a single Si adatom on monolayer 1T-ZrS2; rev-vdW-DF2 (remark: not checked against measurements); adsorption energy from the free atom (negative if bound): -3.191 eV